Computed values

transition-state theory on rev-vdW-DF2//r2SCAN+rVV10 predicts that bis(cyclopentadienyl)ruthenium adsorbed on a full inhibitor layer of trimethoxy(propyl)silane (bound by Si(nPr)(OMe)3 + H* → SiC5H13O2* + CH4O; 2.8 per nm²), less one molecule per cell, on amorphous SiO2 with 4.1 OH/nm² (10 Pa gas pressure, 1.45 nm² cell) (remark: not checked against measurements; one patch of a glass that a learned potential made; the slab has a lower form; with estimated vibrations) has a common logarithm of the fraction of sites occupied by the intact molecule at equilibrium at 250 °C, disregarding reactions of -6.8. transition-state theory on optB88-vdW//r2SCAN+rVV10 predicts that tricarbonyl(trimethylenemethane)ruthenium adsorbed on a full inhibitor layer of (dimethylamino)trimethylsilane (bound by SiMe3(NMe2) + H* → SiC3H9* + C2H7N; 2.0 per nm²) on β-Si3N4(0001) with 6.0 OH and 6.0 NH per nm² (1.50 nm² cell, gas at 10 Pa) (remark: not checked against measurements; the slab has a lower form; with estimated vibrations) has a common logarithm of the fraction of sites occupied by the intact molecule at equilibrium at 250 °C, disregarding reactions of -9.1. transition-state theory on rev-vdW-DF2//r2SCAN+rVV10 gives H2 adsorbed on a full inhibitor layer of trimethoxy(propyl)silane (bound by Si(nPr)(OMe)3 → SiC6H15O3* + ½ H2; 1.9 per nm²) on clean (0001) facet of Ru (10 Pa gas pressure, 1.57 nm² cell) (remark: r2SCAN+rVV10 missed its lab check on layers' densities and losses; the adsorbed molecule has a nearly broken bond; the reference surface relaxed to a lower form) a common logarithm of the fraction of sites occupied by the intact molecule at equilibrium at 250 °C, disregarding reactions of -8.2. transition-state theory on rev-vdW-DF2//r2SCAN+rVV10 gives pyridine adsorbed on clean (110) facet of W (10 Pa gas pressure, 1.13 nm² cell) (remark: this method missed its lab check on desorption) a common logarithm of the fraction of sites occupied by the intact molecule at equilibrium at 250 °C, disregarding reactions of 0.0.